Relaxed structures from a DFT study of Be on Ga's site next to Cl on O's site in Ga2O3 (C2/m)

They can include metastable forms and reference structures, such as a clean host or a free molecule. Learned potentials proposed many of the starting structures, and made any amorphous part.

A periodic cell (BeClGa67O101), relaxed in DD-r2SCAN (26.5% exact exchange):
170
Lattice="-3.3153 -4.5262 -11.2031 -1.3831 -12.0698 5.6015 -10.7797 6.0349 -5.6015" pbc="T T T"
Ga -13.408 1.507 -15.151
O -12.946 -4.523 -13.397
O -12.96 -1.497 -13.399
O -12.952 1.509 -13.391
Ga -10.06 -2.981 -12.887
Ga -10.085 0.054 -12.839
O -9.118 -4.509 -12.556
O -9.102 -1.468 -12.568
Ga -13.303 -6.032 -12.252
Ga -13.317 -2.998 -12.269
Ga -13.299 0.008 -12.242
O -5.347 -4.527 -11.554
O -11.408 -2.976 -11.61
O -11.419 0.016 -11.555
O -11.409 -6.029 -11.544
O -13.453 -7.57 -10.865
O -13.455 -4.494 -10.874
O -7.391 -6.033 -10.837
O -7.382 -3.01 -10.841
O -13.454 -1.503 -10.847
Ga -11.535 -7.668 -10.3
Ga -11.536 -4.394 -10.31
Ga -5.513 -6.033 -10.161
Ga -5.507 -3.015 -10.162
Ga -11.586 -1.465 -10.153
Ga -11.579 1.53 -10.167
Ga -11.585 -10.598 -10.142
O -9.687 -1.504 -9.851
O -9.697 -7.544 -9.834
O -3.617 -6.032 -9.838
O -9.7 -4.527 -9.837
O -9.686 1.509 -9.833
Ga -8.706 -3.013 -9.552
Ga -8.701 0.001 -9.554
Ga -8.702 -9.058 -9.55
Ga -8.711 -6.035 -9.532
O -11.923 -12.086 -9
O -11.889 -9.059 -9.024
O -5.852 -7.546 -9.018
O -5.851 -4.522 -9.013
O -11.89 -3.005 -9.032
O -5.836 -1.503 -9.012
O -11.928 0.019 -9.005
O -11.926 3.025 -9.011
Cl -12.176 -6.031 -8.769
O -8.257 -12.05 -7.789
O -8.286 -9.025 -7.782
O -8.221 -6.035 -7.787
O -8.289 -3.044 -7.786
O -8.263 -0.019 -7.79
Ga -5.403 -10.564 -7.258
Ga -5.415 -7.538 -7.252
Ga -11.454 -3.135 -7.253
Ga -11.455 -8.929 -7.245
Ga -5.408 -4.527 -7.248
Ga -5.374 -1.505 -7.248
Ga -11.465 -0.043 -7.244
Ga -11.472 2.998 -7.25
O -4.412 -12.072 -6.972
O -10.503 -10.492 -6.966
O -4.424 -9.049 -6.979
O -4.418 -6.036 -6.965
O -4.414 -3.027 -6.955
O -10.504 -1.571 -6.971
O -10.492 1.484 -6.96
O -10.527 -7.403 -6.867
O -10.528 -4.661 -6.868
O -10.491 4.512 -6.945
Be -11.319 -6.032 -6.74
Ga -8.592 -13.562 -6.64
Ga -8.609 -10.541 -6.633
Ga -8.635 -7.519 -6.626
Ga -8.634 -4.549 -6.628
Ga -2.514 -3.019 -6.63
Ga -8.608 -1.528 -6.64
Ga -8.593 1.493 -6.64
O -6.722 -13.574 -5.962
O -6.725 -10.555 -5.964
O -12.798 -9.036 -5.961
O -6.732 -7.543 -5.955
O -6.731 -4.525 -5.958
O -6.721 -1.514 -5.969
O -6.715 1.498 -5.966
O -12.71 -6.034 -5.91
O -8.759 -12.06 -5.243
O -8.762 -9.049 -5.232
O -8.748 -6.035 -5.213
O -2.677 -4.52 -5.241
O -8.762 -3.018 -5.24
O -2.667 -1.498 -5.24
O -8.762 -0.008 -5.249
O -8.759 3.012 -5.239
Ga -6.88 -12.064 -4.567
Ga -6.889 -9.046 -4.565
Ga -12.952 -7.525 -4.563
Ga -6.881 -6.037 -4.568
Ga -6.882 -3.019 -4.581
Ga -6.879 -0.007 -4.58
Ga -6.878 3.008 -4.569
O -4.973 -12.067 -4.26
O -4.989 -9.043 -4.251
O -4.994 -15.09 -4.245
O -11.065 -7.545 -4.178
O -4.987 -6.029 -4.238
O -11.061 -4.529 -4.174
O -4.988 -3.01 -4.232
O -11.07 -1.508 -4.231
O -4.989 0 -4.229
O -11.074 1.508 -4.235
Ga -4.007 -13.586 -3.958
Ga -4.007 -10.548 -3.961
Ga -4.005 -7.537 -3.953
Ga -4.003 -4.519 -3.952
Ga -3.994 -1.504 -3.953
Ga -10.085 0.001 -3.958
Ga -10.094 3.022 -3.959
Ga -10.083 -9.056 -3.939
Ga -10.071 -6.039 -3.923
Ga -10.08 -3.014 -3.946
O -7.211 -10.561 -3.411
O -7.224 -7.542 -3.405
O -7.223 -4.523 -3.421
O -7.228 -1.509 -3.419
O -7.227 1.505 -3.428
O -3.601 -13.595 -2.183
O -3.6 -10.544 -2.186
O -9.629 -9.066 -2.177
O -3.548 -7.543 -2.193
O -9.622 -6.049 -2.165
O -3.565 -4.521 -2.186
O -9.622 -3.015 -2.182
O -3.569 -1.504 -2.182
O -3.568 1.516 -2.184
Ga -6.746 -4.535 -1.678
Ga -6.769 -1.499 -1.664
Ga -6.754 -10.568 -1.646
Ga -6.777 -7.548 -1.643
O -5.772 -12.072 -1.352
O -5.782 -6.043 -1.365
O -11.882 -4.535 -1.356
O -5.791 -9.048 -1.35
O -5.8 -3.012 -1.35
Ga -9.996 -4.541 -1.051
Ga -3.844 -12.069 -1.031
Ga -3.891 -9.049 -1.032
Ga -9.98 -7.56 -1.025
Ga -3.887 -6.038 -1.041
Ga -3.897 -3.013 -1.032
Ga -3.899 0.006 -1.033
O -2.014 -9.067 -0.363
O -2.019 -6.04 -0.357
O -8.089 -4.558 -0.395
O -2.025 -3.02 -0.358
O -8.101 -7.554 -0.345
O -4.047 -10.575 0.359
O -4.056 -7.55 0.356
O -10.137 -6.037 0.372
O -4.065 -4.527 0.36
Ga -2.169 -10.581 1.036
Ga -2.181 -7.556 1.029
Ga -2.189 -4.53 1.036
O -6.365 -9.059 1.368
O -6.368 -6.042 1.356
Ga -5.373 -10.567 1.645
Ga -5.381 -7.549 1.649
O -2.549 -12.072 2.214
O -2.531 -9.059 2.184
O -2.537 -6.04 2.184
Ga -2.082 -9.06 3.945
Ga -2.084 -12.086 3.964

A periodic cell (BeClGa67O101, charge +2), relaxed in r2SCAN:
170
Lattice="-3.3555 -4.5596 -11.2827 -1.3864 -12.1589 5.6413 -10.8701 6.0794 -5.6413" pbc="T T T"
Ga -13.53 1.499 -15.259
O -13.026 -4.569 -13.521
O -13.064 -1.503 -13.516
O -13.041 1.495 -13.493
Ga -10.128 -2.991 -13.011
Ga -10.192 0.068 -12.933
O -9.183 -1.461 -12.68
O -9.213 -4.541 -12.628
Ga -13.421 -6.08 -12.377
Ga -13.417 -3.013 -12.418
Ga -13.419 -0.007 -12.331
O -11.502 -2.975 -11.737
O -11.5 -6.073 -11.557
O -5.412 -4.558 -11.633
O -11.527 0.014 -11.632
O -13.536 -4.545 -11.024
O -13.552 -7.585 -10.908
O -7.471 -6.078 -10.905
O -7.467 -3.036 -10.928
O -13.569 -1.535 -10.929
Ga -11.628 -7.77 -10.459
Ga -11.597 -4.368 -10.456
Ga -11.699 -10.675 -10.214
Ga -5.574 -6.078 -10.221
Ga -5.571 -3.048 -10.235
Ga -11.69 -1.456 -10.23
Ga -11.684 1.538 -10.228
O -9.84 -7.563 -9.857
O -3.661 -6.084 -9.919
O -9.815 -4.565 -9.858
O -9.782 -1.521 -9.925
O -9.784 1.514 -9.903
Ga -8.802 -9.096 -9.609
Ga -8.783 -6.07 -9.586
Ga -8.787 -3.033 -9.613
Ga -8.793 -0.003 -9.619
O -12.022 -12.172 -9.073
O -12.026 -9.07 -9.103
O -5.915 -7.601 -9.066
O -5.924 -4.557 -9.074
O -12 -3.028 -9.118
O -5.911 -1.526 -9.078
O -12.059 0.019 -9.061
O -12.039 3.039 -9.054
Cl -12.606 -5.8 -8.621
O -8.32 -0.021 -7.852
O -8.319 -12.118 -7.828
O -8.367 -9.075 -7.835
O -8.281 -6.074 -7.835
O -8.358 -3.065 -7.838
Ga -5.475 -10.633 -7.319
Ga -11.579 -8.973 -7.304
Ga -5.457 -7.597 -7.292
Ga -5.458 -4.564 -7.302
Ga -11.529 -3.135 -7.32
Ga -5.412 -1.524 -7.311
Ga -11.565 -0.034 -7.294
Ga -11.567 3.021 -7.282
O -4.463 -12.152 -7.024
O -10.613 -10.546 -7.035
O -4.462 -9.127 -6.991
O -10.663 -7.402 -6.99
O -4.456 -6.081 -7.009
O -4.447 -3.055 -7.005
O -10.591 -1.571 -7.016
O -10.578 1.495 -7.001
O -10.578 4.552 -7.008
O -10.623 -4.686 -6.9
Ga -8.674 -13.66 -6.696
Ga -8.708 -10.602 -6.676
Ga -8.725 -7.563 -6.68
Be -11.396 -6.051 -6.665
Ga -8.7 -4.578 -6.672
Ga -2.538 -3.1 -6.673
Ga -8.67 -1.534 -6.694
Ga -8.661 1.501 -6.701
O -6.799 -13.682 -6.012
O -6.783 -10.622 -5.992
O -12.909 -9.099 -5.987
O -6.783 -7.612 -5.983
O -6.784 -4.567 -5.995
O -6.758 -1.521 -6.013
O -6.754 1.508 -6.023
O -12.828 -6.085 -5.91
O -8.85 -12.142 -5.286
O -8.858 -9.106 -5.284
O -8.824 -6.093 -5.26
O -2.704 -4.565 -5.279
O -8.823 -3.036 -5.277
O -8.819 -0.011 -5.299
O -8.824 3.032 -5.291
O -2.704 -1.542 -5.233
Ga -6.986 -12.17 -4.604
Ga -6.971 -9.114 -4.601
Ga -6.924 -6.098 -4.608
Ga -6.935 -3.053 -4.612
Ga -6.929 -0.014 -4.62
Ga -6.927 3.034 -4.617
Ga -13.054 -7.601 -4.542
O -5.041 -15.223 -4.274
O -5.055 -12.211 -4.309
Ga -4.116 -10.677 -4.269
O -11.151 -1.53 -4.258
O -5.01 -0.003 -4.3
O -11.163 1.513 -4.255
O -5.022 -9.138 -4.2
O -11.15 -7.596 -4.23
O -5.014 -6.104 -4.243
O -11.137 -4.57 -4.196
O -5.036 -3.054 -4.25
Ga -4.052 -13.726 -3.965
Ga -10.178 -9.131 -3.967
Ga -4.005 -7.612 -3.952
Ga -4.037 -4.571 -3.976
Ga -10.144 -3.043 -3.972
Ga -10.156 -0.001 -4.009
Ga -10.176 3.042 -4.008
Ga -10.132 -6.093 -3.938
Ga -4.059 -1.535 -3.946
O -7.293 -4.577 -3.454
O -7.267 1.518 -3.476
O -7.287 -10.645 -3.443
O -7.285 -7.614 -3.426
O -7.277 -1.524 -3.435
O -3.151 -11.064 -2.573
O -3.613 -13.738 -2.175
O -9.694 -9.138 -2.203
O -3.555 -7.62 -2.169
O -9.683 -6.105 -2.177
O -3.586 -4.543 -2.196
O -9.681 -3.045 -2.187
O -3.608 -1.515 -2.178
O -3.6 1.531 -2.223
Ga -6.811 -10.657 -1.676
Ga -6.805 -7.629 -1.663
Ga -6.783 -4.595 -1.712
Ga -6.812 -1.515 -1.668
O -5.761 -12.154 -1.434
O -5.758 -9.156 -1.421
O -5.811 -6.109 -1.369
O -11.977 -4.558 -1.365
O -5.864 -3.049 -1.33
Ga -10.086 -4.594 -1.07
Ga -10.051 -7.629 -1.042
Ga -3.908 -6.042 -1.043
Ga -3.935 -3.029 -1.023
Ga -3.933 0.014 -1.039
Ga -3.912 -12.298 -0.915
Ga -3.948 -8.972 -0.859
O -2.053 -9.161 -0.397
O -8.141 -7.628 -0.359
O -8.154 -4.621 -0.427
O -2.038 -6.086 -0.345
O -2.045 -3.041 -0.346
O -4.088 -10.652 0.245
O -4.091 -7.558 0.42
O -10.21 -6.081 0.369
O -4.111 -4.543 0.372
Ga -2.159 -10.661 1.055
Ga -2.173 -7.579 1.073
Ga -2.203 -4.544 1.053
O -6.384 -9.114 1.332
O -6.437 -6.055 1.369
Ga -5.412 -10.643 1.636
Ga -5.46 -7.57 1.704
O -2.594 -12.147 2.236
O -2.558 -9.127 2.183
O -2.566 -6.067 2.202
Ga -2.099 -12.17 4
Ga -2.105 -9.122 3.97

A periodic cell (BeClGa67O101, charge +1, net moment 1 μB), relaxed in r2SCAN:
170
Lattice="-3.3555 -4.5596 -11.2827 -1.3864 -12.1589 5.6413 -10.8701 6.0794 -5.6413" pbc="T T T"
Ga -13.531 1.518 -15.255
O -13.047 -4.562 -13.482
O -13.063 -1.507 -13.495
O -13.053 1.525 -13.486
Ga -10.155 -3.011 -12.982
Ga -10.178 0.037 -12.936
O -9.185 -1.49 -12.662
O -9.206 -4.549 -12.644
Ga -13.42 -3.022 -12.355
Ga -13.422 -6.078 -12.33
Ga -13.406 0.009 -12.33
O -11.508 -3.002 -11.687
O -11.507 -6.082 -11.608
O -5.404 -4.566 -11.632
O -11.518 0.019 -11.635
O -13.568 -7.624 -10.928
O -7.463 -6.083 -10.915
O -13.558 -4.549 -10.931
O -7.454 -3.038 -10.922
O -13.563 -1.516 -10.926
Ga -11.636 -7.727 -10.387
Ga -11.633 -4.429 -10.374
Ga -11.681 -10.683 -10.222
Ga -5.567 -6.08 -10.231
Ga -5.569 -3.04 -10.229
Ga -11.686 -1.479 -10.219
Ga -11.68 1.534 -10.236
O -9.796 -7.608 -9.871
O -3.651 -6.077 -9.923
O -9.787 -4.563 -9.897
O -9.775 -1.519 -9.919
O -9.768 1.519 -9.912
Ga -8.779 -9.131 -9.62
Ga -8.793 -6.085 -9.611
Ga -8.784 -3.037 -9.617
Ga -8.78 -0.007 -9.62
O -12.038 -12.175 -9.068
O -11.995 -9.124 -9.086
O -5.917 -7.601 -9.075
O -5.928 -4.563 -9.074
O -12.001 -3.033 -9.091
O -5.913 -1.516 -9.076
O -12.038 0.021 -9.067
O -11.998 3.061 -9.083
Cl -12.24 -6.104 -8.783
O -8.323 -12.143 -7.845
O -8.384 -9.086 -7.831
O -8.348 -6.098 -7.834
O -8.361 -3.069 -7.838
O -8.329 -0.016 -7.846
Ga -5.45 -13.682 -7.304
Ga -5.447 -10.643 -7.308
Ga -11.597 -9.048 -7.3
Ga -5.428 -7.597 -7.309
Ga -5.461 -4.563 -7.301
Ga -11.556 -3.142 -7.299
Ga -5.441 -1.516 -7.302
Ga -11.565 -0.038 -7.293
Ga -11.57 3.022 -7.298
O -4.452 -12.162 -7.015
O -10.597 -10.578 -7.012
O -4.449 -9.124 -7.022
O -4.446 -6.073 -7.018
O -4.47 -3.047 -7.005
O -10.595 -1.575 -7.018
O -10.583 1.499 -7.013
O -10.568 4.549 -7.045
O -10.631 -4.685 -6.897
O -10.662 -7.464 -6.789
Be -11.471 -6.013 -6.767
Ga -8.665 -13.67 -6.69
Ga -8.679 -10.632 -6.685
Ga -8.717 -4.574 -6.671
Ga -2.566 -3.044 -6.681
Ga -8.688 -1.536 -6.687
Ga -8.674 1.504 -6.689
Ga -8.634 -7.587 -6.649
O -6.784 -13.676 -5.998
O -6.782 -10.629 -6.005
O -12.921 -9.095 -6
O -6.76 -7.599 -5.999
O -6.796 -4.569 -6.003
O -6.79 -1.528 -6.005
O -6.785 1.517 -6.011
O -12.839 -6.069 -5.941
O -8.835 -12.146 -5.285
O -8.82 -9.109 -5.281
O -8.808 -6.089 -5.259
O -2.701 -4.546 -5.277
O -8.842 -3.046 -5.275
O -2.72 -1.508 -5.276
O -8.842 -0.007 -5.286
O -8.836 3.038 -5.288
Ga -6.943 -12.157 -4.596
Ga -6.924 -9.121 -4.59
Ga -13.114 -7.576 -4.61
Ga -6.918 -6.078 -4.595
Ga -6.951 -3.043 -4.61
Ga -6.952 -0.008 -4.608
Ga -6.938 3.027 -4.601
O -11.111 -7.596 -4.384
O -5.044 -15.205 -4.267
O -5.023 -12.157 -4.282
O -5.02 -9.111 -4.276
O -5.019 -6.076 -4.265
O -5.044 -3.041 -4.257
O -11.165 -1.515 -4.251
O -5.049 0.002 -4.258
O -11.163 1.521 -4.258
O -11.153 -4.559 -4.199
Ga -4.054 -13.688 -3.978
Ga -4.041 -10.632 -3.981
Ga -10.136 -9.149 -3.977
Ga -4.026 -7.595 -3.975
Ga -10.123 -6.052 -3.956
Ga -4.036 -4.552 -3.975
Ga -10.167 -3.027 -3.964
Ga -4.06 -1.516 -3.974
Ga -10.168 0.003 -3.974
Ga -10.173 3.044 -3.985
O -7.306 1.517 -3.452
O -7.289 -10.637 -3.437
O -7.286 -7.6 -3.436
O -7.3 -4.563 -3.444
O -7.305 -1.524 -3.439
O -3.631 -13.693 -2.191
O -3.615 -10.627 -2.197
O -9.713 -9.119 -2.208
O -3.56 -7.599 -2.204
O -9.705 -6.103 -2.19
O -3.577 -4.551 -2.2
O -9.691 -3.04 -2.188
O -3.59 -1.518 -2.2
O -3.584 1.52 -2.202
Ga -6.818 -10.642 -1.661
Ga -6.824 -7.604 -1.661
Ga -6.798 -4.571 -1.693
Ga -6.827 -1.514 -1.676
O -5.834 -12.16 -1.364
O -5.835 -9.118 -1.366
O -5.823 -6.088 -1.378
O -11.977 -4.566 -1.361
O -5.85 -3.037 -1.348
Ga -10.081 -4.574 -1.056
Ga -3.905 -12.152 -1.039
Ga -3.922 -9.114 -1.038
Ga -10.056 -7.615 -1.022
Ga -3.914 -6.082 -1.049
Ga -3.928 -3.037 -1.04
Ga -3.933 0.003 -1.042
O -2.033 -9.134 -0.355
O -8.163 -7.609 -0.354
O -2.035 -6.082 -0.351
O -8.154 -4.603 -0.398
O -2.038 -3.038 -0.357
O -4.086 -10.655 0.365
O -4.087 -7.605 0.357
O -10.215 -6.08 0.369
O -4.094 -4.557 0.362
Ga -2.2 -7.606 1.045
Ga -2.202 -4.563 1.049
Ga -2.195 -10.645 1.054
O -6.418 -9.126 1.378
O -6.415 -6.089 1.369
Ga -5.424 -10.646 1.661
Ga -5.421 -7.609 1.661
O -2.543 -12.169 2.228
O -2.559 -9.123 2.207
O -2.569 -6.079 2.206
Ga -2.096 -12.169 4

A periodic cell (BeClGa67O101), relaxed in r2SCAN:
170
Lattice="-3.3555 -4.5596 -11.2827 -1.3864 -12.1589 5.6413 -10.8701 6.0794 -5.6413" pbc="T T T"
Ga -13.531 1.518 -15.256
O -13.054 -4.557 -13.492
O -13.068 -1.509 -13.494
O -13.06 1.52 -13.485
Ga -10.154 -3.004 -12.98
Ga -10.18 0.054 -12.933
O -9.188 -1.48 -12.66
O -9.204 -4.543 -12.646
Ga -13.436 -3.021 -12.357
Ga -13.422 -6.076 -12.34
Ga -13.418 0.008 -12.33
O -11.511 -2.997 -11.69
O -11.511 -6.074 -11.624
O -5.403 -4.561 -11.634
O -11.522 0.017 -11.635
O -13.574 -4.528 -10.953
O -13.571 -7.625 -10.944
O -7.462 -6.078 -10.916
O -7.453 -3.033 -10.921
O -13.572 -1.514 -10.926
Ga -11.636 -7.723 -10.371
Ga -11.637 -4.429 -10.381
Ga -11.687 -10.675 -10.213
Ga -5.569 -6.078 -10.232
Ga -5.563 -3.038 -10.233
Ga -11.688 -1.476 -10.223
Ga -11.681 1.542 -10.238
O -9.784 -7.6 -9.9
O -3.657 -6.077 -9.905
O -9.786 -4.56 -9.903
O -9.775 -1.515 -9.919
O -9.774 1.52 -9.901
Ga -8.781 -9.126 -9.615
Ga -8.789 -6.079 -9.597
Ga -8.785 -3.035 -9.618
Ga -8.781 0.001 -9.619
O -12.036 -12.175 -9.064
O -12 -9.125 -9.087
O -5.918 -7.602 -9.082
O -5.918 -4.555 -9.077
O -12.002 -3.029 -9.096
O -5.902 -1.514 -9.077
O -12.041 0.019 -9.069
O -12.038 3.048 -9.076
Cl -12.283 -6.075 -8.831
O -8.321 -12.14 -7.844
O -8.352 -9.093 -7.837
O -8.286 -6.079 -7.842
O -8.354 -3.066 -7.841
O -8.327 -0.018 -7.845
Ga -5.455 -10.642 -7.312
Ga -11.55 -8.995 -7.298
Ga -5.467 -7.594 -7.305
Ga -5.46 -4.561 -7.302
Ga -11.549 -3.158 -7.305
Ga -5.425 -1.516 -7.302
Ga -11.562 -0.043 -7.298
Ga -11.57 3.021 -7.304
O -4.455 -12.161 -7.024
O -10.592 -10.57 -7.018
O -4.467 -9.115 -7.031
O -4.461 -6.08 -7.016
O -4.458 -3.05 -7.006
O -10.594 -1.582 -7.023
O -10.582 1.495 -7.012
O -10.582 4.546 -6.996
O -10.62 -7.455 -6.919
O -10.62 -4.698 -6.92
Be -11.417 -6.077 -6.794
Ga -8.667 -13.663 -6.689
Ga -8.684 -10.62 -6.682
Ga -8.713 -7.575 -6.675
Ga -8.712 -4.582 -6.677
Ga -2.543 -3.042 -6.678
Ga -8.684 -1.538 -6.688
Ga -8.669 1.505 -6.688
O -6.781 -13.675 -6.002
O -6.784 -10.633 -6.004
O -12.903 -9.102 -6.001
O -6.792 -7.598 -5.995
O -12.813 -6.079 -5.953
O -6.791 -4.558 -5.999
O -6.78 -1.526 -6.009
O -6.774 1.51 -6.006
O -8.834 -12.149 -5.283
O -8.837 -9.116 -5.272
O -8.823 -6.079 -5.253
O -2.705 -4.553 -5.281
O -8.837 -3.04 -5.28
O -2.695 -1.509 -5.28
O -8.836 -0.008 -5.288
O -8.834 3.034 -5.278
Ga -6.939 -12.153 -4.598
Ga -6.948 -9.112 -4.597
Ga -13.058 -7.579 -4.596
Ga -6.94 -6.081 -4.6
Ga -6.941 -3.042 -4.613
Ga -6.938 -0.007 -4.612
Ga -6.936 3.031 -4.6
O -5.038 -15.202 -4.272
O -5.017 -12.157 -4.288
O -5.034 -9.109 -4.279
O -5.032 -6.073 -4.266
O -5.032 -3.033 -4.26
O -11.16 -1.52 -4.26
O -5.033 0 -4.257
O -11.164 1.519 -4.263
O -11.156 -7.6 -4.205
O -11.152 -4.562 -4.2
Ga -4.044 -13.687 -3.984
Ga -4.044 -10.626 -3.987
Ga -10.166 -9.123 -3.964
Ga -4.041 -7.592 -3.979
Ga -4.04 -4.553 -3.978
Ga -10.162 -3.036 -3.972
Ga -4.03 -1.515 -3.979
Ga -10.168 0.001 -3.983
Ga -10.177 3.044 -3.985
Ga -10.154 -6.084 -3.949
O -7.297 1.516 -3.452
O -7.281 -10.639 -3.436
O -7.294 -7.598 -3.43
O -7.293 -4.557 -3.446
O -7.298 -1.52 -3.444
O -3.623 -13.696 -2.198
O -3.623 -10.622 -2.201
O -9.696 -9.132 -2.192
O -3.569 -7.598 -2.208
O -9.69 -6.093 -2.18
O -3.586 -4.555 -2.201
O -9.69 -3.037 -2.197
O -3.59 -1.516 -2.197
O -3.589 1.527 -2.199
Ga -6.809 -10.645 -1.661
Ga -6.832 -7.603 -1.657
Ga -6.8 -4.568 -1.692
Ga -6.822 -1.51 -1.679
O -5.819 -12.161 -1.364
O -5.838 -9.115 -1.362
O -5.828 -6.088 -1.377
O -11.976 -4.569 -1.366
O -5.847 -3.034 -1.361
Ga -10.075 -4.574 -1.059
Ga -3.877 -12.158 -1.038
Ga -3.922 -9.116 -1.04
Ga -10.059 -7.615 -1.033
Ga -3.918 -6.083 -1.049
Ga -3.928 -3.036 -1.04
Ga -3.931 0.005 -1.041
O -2.029 -9.134 -0.364
O -2.035 -6.085 -0.358
O -8.151 -4.593 -0.395
O -2.04 -3.042 -0.358
O -8.163 -7.61 -0.345
O -4.078 -10.653 0.359
O -4.087 -7.606 0.356
O -10.215 -6.082 0.373
O -4.096 -4.561 0.36
Ga -2.184 -10.66 1.043
Ga -2.196 -7.612 1.038
Ga -2.204 -4.563 1.045
O -6.412 -9.126 1.38
O -6.415 -6.087 1.367
Ga -5.412 -10.645 1.659
Ga -5.42 -7.605 1.663
O -2.575 -12.161 2.229
O -2.557 -9.126 2.199
O -2.563 -6.085 2.198
Ga -2.094 -12.174 3.989
Ga -2.093 -9.126 3.97
